DFT results

Q: What does r2SCAN ΔSCF on r2SCAN+rVV10 geometries give for a C atom (in a molecule with no bond to the surface; bonded to N and 2 C) of intact adsorbed aniline on non-crystalline SiO2 carrying 4.1 Si-CH3 terminations per nm² of surface (coverage 0.69 per nm²) (remark: not checked against measurements; one small patch, and a learned potential made the glass)?
A: The C 1s CLS (ref. C bonded to N and 2 C in gaseous aniline) is -1.24 eV, the initial-state part of the C 1s shift (relative to C bonded to N and 2 C in gaseous aniline) is -0.35 eV and the final-state (screening) part of the C 1s shift (relative to C bonded to N and 2 C in gaseous aniline) is -0.89 eV.